DFT results

Within r²SCAN, rhombohedral Rh3Zr2Si in R-3m is found to have an EFG tensor eigenvalue V_zz for Zr of 5.17 ×10²¹ V/m², a quadrupole asymmetry parameter for zirconium of 0.00, a modulus of the zirconium nuclear quadrupole coupling e²Qq/h of 22.0 MHz, a highest nuclear quadrupole resonance frequency of zirconium of 6.60 MHz, an EFG tensor eigenvalue V_zz for Rh of -4.77 ×10²¹ V/m² and a quadrupole asymmetry parameter for rhodium of 0.29.
Within r2SCAN+U, tetragonal NpCs2Br5Cl in I4mm is found to have a hull distance of 2 meV atom⁻¹ and a crystal density of 4.52 g cm⁻³.
monoclinic RuCuLaSrO6 in Pc was studied in r²SCAN, where its m_e* equals 1.40 m₀.
HoErCF2 in P3m1 was studied in HSE (remark: 4f levels left out), where its calculated energy band gap equals 1.9 eV.